Calculated properties

formula & space group & method & remark & highest optical phonon frequency at Γ [cm⁻¹] \\
\hline
VW2CN2 & C2, No. 5 & PET-OMAD-S (machine-learned potential) & without LO-TO splitting & 726 \\